Formula	Symmetry	Case	Method	Remark	Result
orthorhombic YPd₃Au₄	Immm, orthorhombic	(1 0 0)-oriented surface, 9.9 Å thick	r2SCAN	-	density of states within about 0.2 eV of the Fermi level 0.349 states/eV per atom
tetragonal Ti₂Mo₂N₃	I4/mmm, tetragonal	(1 0 0)-oriented surface, 10.5 Å thick	vdW-DF3-opt1	-	density of states within about 0.2 eV of the Fermi level 0.534 states/eV per atom
monoclinic CrFe₅Ni₆	C2/m, monoclinic	(1 0 0)-oriented surface, 6.1 Å thick	PBEsol	doubtful	density of states within about 0.2 eV of the Fermi level 0.965 states/eV per atom; spin polarisation near the Fermi level -45.18 %; largest spin moment on one atom 2.700 μB
trigonal LaAuAs	P3m1, trigonal	-	MS-PBEl	-	density of states within about 0.2 eV of the Fermi level 0.605 states/eV per atom; mean Fermi velocity 3.919 10⁵ m/s
triclinic BiTeSe₄	P1̄, triclinic	ultrathin sheet, thickness of 3 layers	r2SCAN-L	-	density of states within about 0.2 eV of the Fermi level 0.616 states/eV per atom
RuCo4Al5	P4/mmm	(101) surface, 11.2 Å film	r2SCAN	doubtful	density of states within about 0.2 eV of the Fermi level 0.342 states/eV per atom; spin polarisation near the Fermi level 12.85 %; largest spin moment on one atom 1.901 μB
Ti3Sn	I4/mmm	-	WC	-	density of states within about 0.2 eV of the Fermi level 1.167 states/eV per atom; mean Fermi velocity 2.209 10⁵ m/s
hexagonal Pd₅Zn	P6̄2m, hexagonal	(101̄0)-oriented surface, 8.2 Å thick	MS-B86bl	-	density of states within about 0.2 eV of the Fermi level 1.657 states/eV per atom
ScRh4	I4/m	(110) surface, 4.3 Å film	HSE06	-	density of states within about 0.2 eV of the Fermi level 0.454 states/eV per atom
tetragonal Rh₅CoAl₄	P4/mmm, tetragonal	(1 1 0)-oriented surface, 6.3 Å thick	PBEsol	-	density of states within about 0.2 eV of the Fermi level 0.683 states/eV per atom; spin polarisation near the Fermi level -26.91 %; largest spin moment on one atom 2.146 μB
rhombohedral RhPt₄	R3̄m, rhombohedral	(101̄1)-oriented surface, 9.5 Å thick	LDA	-	density of states within about 0.2 eV of the Fermi level 1.905 states/eV per atom
TaNb2Si2	P4/mbm	(100) surface, 13.4 Å film	rev-vdW-DF2	-	density of states within about 0.2 eV of the Fermi level 0.590 states/eV per atom
hexagonal Ca₃PtAl₃Sn₂	P6̄2m, hexagonal	-	PBEsol	-	density of states within about 0.2 eV of the Fermi level 0.366 states/eV per atom; shear modulus (Hill average) 42.51 GPa; Young's modulus (Hill average) 105.0 GPa; elastic constant C11 105.0 GPa; elastic constant C12 37.86 GPa; elastic constant C13 48.18 GPa
tetragonal Y₅SnSe₄	I4/m, tetragonal	(1 0 0)-oriented surface, 9.2 Å thick	HISS	doubtful	density of states within about 0.2 eV of the Fermi level 0.317 states/eV per atom
CuSn2	Fm-3m	(111) surface, 18.5 Å film	r2SCAN	-	density of states within about 0.2 eV of the Fermi level 0.431 states/eV per atom
BaTiNiAs₂	-	(100) slab, ~12 Å thick, outermost Ti replaced by Ta	HSE06	-	density of states within about 0.2 eV of the Fermi level 0.186 states/eV per atom; spin polarisation near the Fermi level 23.66 %; largest spin moment on one atom 0.864 μB